r2SCAN+SOC gives a neutral Ta-on-Al antisite (TaAl) in Ta4Al3 [P6/mmm] (28-atom cell) a density of states within about 0.4 eV of the Fermi level of 0.635 states/eV per atom.

optB86b-vdW predicts that Ag incorporated on the Ni sublattice (AgNi) (site 1 of 4) in Fe6PtPdNi4 [P4mm] (12.5% Ag) has a density of states within about 0.4 eV of the Fermi level of 0.828 states/eV per atom, a spin polarisation near the Fermi level of -47.56 %, a net spin moment of the cell of 37.96 μB and a largest spin moment on one atom of 2.718 μB.

r²SCAN predicts that famatinite Cu3SbS4 has a density of states within about 0.4 eV of the Fermi level of 0.239 states/eV per atom.

HISS predicts that Nb incorporated on the Mo sublattice (NbMo) (site 3 of 5) in TaWMo14 [P4/mmm] (1 in 28) has a density of states within about 0.4 eV of the Fermi level of 0.362 states/eV per atom.

MS-B86bl predicts that HfZrSe2Te2 [C2/m] has a density of states within about 0.4 eV of the Fermi level of 0.251 states/eV per atom.

PBEsol predicts that Ti incorporated on the Zr sublattice (Ti_Zr) (site 2 of 2) in Zr3V2C5 [R-3m] (1 in 12) (remark: doubtful: the cells may differ in a second way, such as a distortion that only some of them made, so their differences needn't come from the stated change) has a density of states within about 0.4 eV of the Fermi level of 0.329 states/eV per atom.

optB88-vdW predicts that Mn incorporated on the Cr sublattice (MnCr) in FrCrN2 [Fd-3m] (1 in 8) has a density of states within about 0.4 eV of the Fermi level of 0.426 states/eV per atom.

HSE06 gives B incorporated on the C sublattice (BC) in tetragonal YC2 (1 in 16) a density of states within about 0.4 eV of the Fermi level of 0.220 states/eV per atom.

r²SCAN predicts that Ag substituting for Cu in CoCu2Al4 [C2/m] (1 in 10) has a density of states within about 0.4 eV of the Fermi level of 0.494 states/eV per atom.

SOGGA gives a neutral O interstitial (O_i) in RbCoO6I [P312] (27-atom cell) a density of states within about 0.4 eV of the Fermi level of 0.357 states/eV per atom, a spin polarisation near the Fermi level of -56.77 %, a net spin moment of the cell of 2.999 μB and a largest spin moment on one atom of 0.672 μB.

HSE06+D3(BJ) gives ZrTe3 [P2_1/m] a density of states within about 0.4 eV of the Fermi level of 0.221 states/eV per atom.

PBEsol predicts that a neutral Sr interstitial in Sr2IrNi [R3m] (28-atom cell) has a density of states within about 0.4 eV of the Fermi level of 1.046 states/eV per atom.